First-principles data

Compound, Space group, System, Functional, Remark, Result
Cr3MoO8, Cmmm, -, PBE, -, distance from O to its farthest first-shell neighbor 1.983 Å
VGaO4, Pmc21, under biaxial strain of -2% in the (001) plane, PBE, -, distance from O to its farthest first-shell neighbor 1.968 Å; strain along the (001) plane normal 2.077 %
TaAlN2O, C2/m, under biaxial strain of +1.6% in the (001) plane, PBEsol, -, distance from O to its farthest first-shell neighbor 1.987 Å; strain along the (001) plane normal -0.706 %
TiZr2Pb3O9, Amm2, under an applied pressure of 6 GPa, PBE, -, distance from O to its farthest first-shell neighbor 2.132 Å; relative volume change -4.639 %
brookite TiO2, Pbca, -, PBE, -, distance from O to its farthest first-shell neighbor 2.095 Å
Pb2TeSeO6, Pm, -, PBEsol, doubtful, distance from O to its farthest first-shell neighbor 1.900 Å
FeRuBi2O6, Pmm2, -, rev-vdW-DF2, doubtful, distance from O to its farthest first-shell neighbor 2.267 Å
Ta2O5, Pbam, under biaxial strain of -1% in the (001) plane, PBEsol, -, distance from O to its farthest first-shell neighbor 2.034 Å; strain along the (001) plane normal -0.351 %
Ti2La2O7, Cmc21, -, PBEsol, -, distance from O to its farthest first-shell neighbor 1.975 Å
WMoO6, P21/m, +3% biaxial strain in the (001) plane, rev-vdW-DF2, -, distance from O to its farthest first-shell neighbor 2.166 Å; strain along the (001) plane normal -4.141 %
VHfO4, Cmmm, -, PBEsol, -, distance from O to its farthest first-shell neighbor 2.081 Å
ZrHfSrBaO6, Pmmm, +1% [001] uniaxial strain, PBEsol, -, distance from O to its farthest first-shell neighbor 2.085 Å; mean transverse normal strain -0.263 %
Na4TeO5, P-1, under biaxial strain of +1.2% in the (001) plane, PBEsol, -, distance from O to its farthest first-shell neighbor 2.088 Å; strain along the (001) plane normal -0.542 %
TiMo2HfO8, P2/m, +0.5% [001] uniaxial strain, r2SCAN, -, distance from O to its farthest first-shell neighbor 2.096 Å; mean transverse normal strain -0.191 %
Al2GaInO6, Cm, under biaxial strain of +3% in the (100) plane, PBE, -, distance from O to its farthest first-shell neighbor 2.274 Å; strain along the (100) plane normal -3.544 %
SnHfSrPbO6, Pmmm, under an applied pressure of 12 GPa, PBE, -, distance from O to its farthest first-shell neighbor 2.031 Å; relative volume change -6.496 %